- As on Ga's site near the interface of Al2O3 on As-terminated In0.5Ga0.5As(001), 8.4 Å into the In0.5Ga0.5As from interface 2, the lower As-terminated (001) face of In0.5Ga0.5As against Al2O3, at a site bonded to 4 As: HSE06 hybrid DFT (remark: one site in one model; this method missed its lab check) vertical level above valence band of In0.5Ga0.5As (charge +2 to +1) 0.35 eV, relaxation energy after the vertical transition (charge +2 to +1) 0.17 eV, vertical level above valence band of In0.5Ga0.5As (charge +1 to +2) 0.01 eV, relaxation energy after the vertical transition (charge +1 to +2) 0.18 eV, mass-weighted displacement ΔQ between the charge states (+2/+1) 2.3 amu^½ Å